r²SCAN predicts that GaB$_{4}$P$_{5}$ (R3m) (under biaxial strain of -0.5% in the (0001) plane) has a volume of 13 Å³ per atom.